First-principles data

Within r²SCAN, La3AuGe3 (space group Imm2) is found to have a mean Bader basin volume (La) of 24.8 Å³, a mean Bader basin volume (Au) of 27.1 Å³ and a mean Bader basin volume (Ge) of 26.9 Å³.
Within r²SCAN, AlAu3Ga4Y2 (space group #115) is found to have a mean Bader basin volume (Y) of 16.3 Å³, a mean Bader basin volume (Au) of 26.2 Å³, a mean Bader basin volume (Ga) of 17.5 Å³ and a mean Bader basin volume (Al) of 10.6 Å³.
Sc5InGa3 (space group P63/mcm) was studied in r²SCAN, where its mean Bader basin volume (Sc) equals 13.1 Å³, its mean Bader basin volume (In) equals 25.8 Å³ and its mean Bader basin volume (Ga) equals 30.9 Å³.
Within r²SCAN, H3O9P3Sc2 (space group #176) is found to have a mean Bader basin volume (Sc) of 8.5 Å³, a mean Bader basin volume (H) of 11.5 Å³, a mean Bader basin volume (P) of 3.7 Å³ and a mean Bader basin volume (O) of 17.4 Å³.
AgMgY3 (space group #63) was studied in r²SCAN, where its mean Bader basin volume (Y) equals 23.4 Å³, its mean Bader basin volume (Mg) equals 26.3 Å³ and its mean Bader basin volume (Ag) equals 37.6 Å³.
RhSi3Ti3 (space group #63) was studied in r²SCAN, where its mean Bader basin volume (Ti) equals 10.7 Å³, its mean Bader basin volume (Rh) equals 19.9 Å³ and its mean Bader basin volume (Si) equals 17.1 Å³.
Mg2Co5SiB2 (space group P4/mbm) was studied in r²SCAN, where its mean Bader basin volume (Mg) equals 4.8 Å³, its mean Bader basin volume (Co) equals 12.8 Å³, its mean Bader basin volume (Si) equals 11.8 Å³ and its mean Bader basin volume (B) equals 8.2 Å³.
Within r²SCAN+rVV10, C4H8Br2CdN8 (space group #14) is found to have a mean Bader basin volume (Cd) of 16.0 Å³, a mean Bader basin volume (C) of 5.6 Å³, a mean Bader basin volume (N) of 17.0 Å³, a mean Bader basin volume (H) of 3.1 Å³ and a mean Bader basin volume (Br) of 37.5 Å³.
Within r²SCAN, K3O7Si2Yb (space group #193) is found to have a mean Bader basin volume (K) of 19.3 Å³, a mean Bader basin volume (Yb) of 12.5 Å³, a mean Bader basin volume (Si) of 2.8 Å³ and a mean Bader basin volume (O) of 16.8 Å³.
Within r²SCAN, LaMn2Si3 (space group Cmcm) is found to have a mean Bader basin volume (La) of 21.4 Å³, a mean Bader basin volume (Mn) of 12.3 Å³ and a mean Bader basin volume (Si) of 17.0 Å³.
Within r²SCAN+U, AgI6Na2Pu (space group #146) is found to have a mean Bader basin volume (Na) of 10.4 Å³, a mean Bader basin volume (Ag) of 22.0 Å³, a mean Bader basin volume (Pu) of 23.1 Å³ and a mean Bader basin volume (I) of 52.1 Å³.
Within r²SCAN, FeNi9Ti2 (space group #123) is found to have a mean Bader basin volume (Ti) of 8.8 Å³, a mean Bader basin volume (Fe) of 10.1 Å³ and a mean Bader basin volume (Ni) of 11.9 Å³.
Ge3PrV (space group #194) was studied in r²SCAN, where its mean Bader basin volume (Pr) equals 20.0 Å³, its mean Bader basin volume (V) equals 11.8 Å³ and its mean Bader basin volume (Ge) equals 21.8 Å³.
Mo13Ta3 (space group #38) was studied in r²SCAN, where its mean Bader basin volume (Ta) equals 15.3 Å³ and its mean Bader basin volume (Mo) equals 16.2 Å³.
Within r²SCAN, AlGa6Zn (space group #38) is found to have a mean Bader basin volume (Zn) of 16.5 Å³, a mean Bader basin volume (Ga) of 18.4 Å³ and a mean Bader basin volume (Al) of 13.7 Å³.
Within r²SCAN+rVV10, C7H8CdN4O5S (space group #4) is found to have a mean Bader basin volume (Cd) of 14.9 Å³, a mean Bader basin volume (C) of 9.8 Å³, a mean Bader basin volume (O) of 16.6 Å³, a mean Bader basin volume (N) of 13.5 Å³, a mean Bader basin volume (H) of 4.4 Å³ and a mean Bader basin volume (S) of 3.6 Å³.
Within r²SCAN, CoNi2Pd (space group #123) is found to have a mean Bader basin volume (Co) of 10.6 Å³, a mean Bader basin volume (Ni) of 10.9 Å³ and a mean Bader basin volume (Pd) of 14.5 Å³.
Within r²SCAN, Cu2RhY4Zn (space group #166) is found to have a mean Bader basin volume (Y) of 16.3 Å³, a mean Bader basin volume (Rh) of 29.8 Å³, a mean Bader basin volume (Cu) of 23.7 Å³ and a mean Bader basin volume (Zn) of 25.6 Å³.
CaLaPd2P2 (space group P-3m1) was studied in r²SCAN, where its mean Bader basin volume (Ca) equals 13.4 Å³, its mean Bader basin volume (La) equals 20.7 Å³, its mean Bader basin volume (Pd) equals 21.5 Å³ and its mean Bader basin volume (P) equals 22.8 Å³.
Within r²SCAN+rVV10, K3RbTe6Th2 (space group #12) is found to have a mean Bader basin volume (Rb) of 28.1 Å³, a mean Bader basin volume (K) of 23.5 Å³, a mean Bader basin volume (Th) of 24.7 Å³ and a mean Bader basin volume (Te) of 54.3 Å³.
Within r²SCAN, AgMg5Zn4 (space group #123) is found to have a mean Bader basin volume (Mg) of 6.4 Å³, a mean Bader basin volume (Ag) of 30.1 Å³ and a mean Bader basin volume (Zn) of 28.3 Å³.
Y2AgAu6 (space group C2/m) was studied in r²SCAN, where its mean Bader basin volume (Y) equals 13.9 Å³, its mean Bader basin volume (Ag) equals 17.9 Å³ and its mean Bader basin volume (Au) equals 22.4 Å³.
Within r²SCAN, NaAg2AcF8 (space group I422) is found to have a mean Bader basin volume (Na) of 8.6 Å³, a mean Bader basin volume (Ag) of 16.2 Å³, a mean Bader basin volume (Ac) of 20.8 Å³ and a mean Bader basin volume (F) of 14.8 Å³.
Cl6PaRb (space group #166) was studied in r²SCAN+rVV10, where its mean Bader basin volume (Rb) equals 29.4 Å³, its mean Bader basin volume (Pa) equals 17.5 Å³ and its mean Bader basin volume (Cl) equals 33.5 Å³.
Within r²SCAN, AuNb2Ru (space group #123) is found to have a mean Bader basin volume (Nb) of 14.1 Å³, a mean Bader basin volume (Ru) of 17.5 Å³ and a mean Bader basin volume (Au) of 20.8 Å³.
Within r²SCAN+U, FeMg3O4 (space group #69) is found to have a mean Bader basin volume (Mg) of 4.5 Å³, a mean Bader basin volume (Fe) of 9.0 Å³ and a mean Bader basin volume (O) of 13.5 Å³.
CaPdAu5 (space group I-4m2) was studied in r²SCAN, where its mean Bader basin volume (Ca) equals 13.2 Å³, its mean Bader basin volume (Pd) equals 16.6 Å³ and its mean Bader basin volume (Au) equals 20.7 Å³.
Cu3Ge4MnSr2 (space group #115) was studied in r²SCAN, where its mean Bader basin volume (Sr) equals 18.0 Å³, its mean Bader basin volume (Mn) equals 14.8 Å³, its mean Bader basin volume (Cu) equals 16.3 Å³ and its mean Bader basin volume (Ge) equals 22.3 Å³.
Within r²SCAN, AlNi8Zr3 (space group #160) is found to have a mean Bader basin volume (Zr) of 13.5 Å³, a mean Bader basin volume (Ni) of 13.4 Å³ and a mean Bader basin volume (Al) of 11.5 Å³.
Within r²SCAN, silver selenide (space group #225) is found to have a mean Bader basin volume (Ag) of 20.9 Å³ and a mean Bader basin volume (Se) of 23.5 Å³.
Within r²SCAN, Ca2Pd2Ge3 (space group Cmcm) is found to have a mean Bader basin volume (Ca) of 13.4 Å³, a mean Bader basin volume (Pd) of 20.8 Å³ and a mean Bader basin volume (Ge) of 23.0 Å³.
Within r²SCAN, Mo4Sc2Si5 (space group #72) is found to have a mean Bader basin volume (Sc) of 10.4 Å³, a mean Bader basin volume (Mo) of 16.0 Å³ and a mean Bader basin volume (Si) of 16.4 Å³.